Simulation summary

ZrSi₅CGe₅ (space group P3m1, trigonal) | PET-OMat-S (machine-learned potential) | min. optical phonon freq. at Γ (imag. as negative): -31.87 cm-1
Ti₂Hf₃O₁₀ (space group R-3m, rhombohedral) | PET-OMat-S (machine-learned potential) | min. optical phonon freq. at Γ (imag. as negative): -169.4 cm-1
Co₄SrBaO₈ (space group P-3, trigonal), +1.5% [0001] uniaxial strain | GGA-PBEsol | mean atomic volume: 14.0 Å^3/atom
Sr2CdH6 (space group P-3m1) | DFT-LDA (remark: doubtful: it includes the strain energy of another functional's geometry) | formation energy from the elements: -0.45 eV per atom
Co₄ZrHf₂Ge₂Si₂ (space group Immm, orthorhombic) | PET-OMat-S (machine-learned potential) | K_0: 171 GPa
Cd₄SnTe₅ (space group R3m, rhombohedral) | GGA-PBEsol | hole effective mass (harmonic mean over directions): 0.587 m₀
BaSbO3 (space group C2/m) | mTASK (remark: doubtful) | CBM effective mass: 0.26 m₀
W₃VNb₂ (space group P4/mmm, tetragonal) | GGA-PBEsol (remark: without LO-TO splitting) | highest phonon wavenumber at q = 0 (without LO–TO splitting): 305 cm-1
YGaO3 (space group P4mm) | HSE06+D3 (remark: doubtful) | hole effective mass (harmonic mean over directions): 0.943 m₀
C₈H₁₂S₄ (space group P-1, triclinic) | r²SCAN+D3(BJ) (remark: doubtful) | CBM effective mass: 2.45 m₀
CsCl-type InPd | HSE | density of states within about 0.2 eV of the Fermi energy: 0.249 states/eV per atom | Fermi velocity averaged over the Fermi surface: 14.46 10⁵ m/s
Al6Si5 (space group R-3c) | HSE | mean atomic volume: 19.1 Å^3/atom
AlIn₄PAs₄ (space group Cm, monoclinic) | r²SCAN | minimum first-shell coordination distance d_min of P: 2.447 Å | maximum first-shell P–neighbour separation r_max: 2.578 Å
TaNbAsO7F (space group Amm2), on the lattice of TaNbSbO7F | TPSS | density of states within about 0.4 eV of the Fermi energy: 0.206 states/eV per atom
Zr₂RuN (space group Immm, orthorhombic) | MACE-MPA-0 (machine-learned potential) | min. optical phonon freq. at Γ (imag. as negative): -67.02 cm-1
Sc4RhCo2Hg (space group R-3m), +1.2% biaxial strain in the (0001) plane | MACE-MPA-0 (machine-learned potential) | mean atomic volume: 17.5 Å^3/atom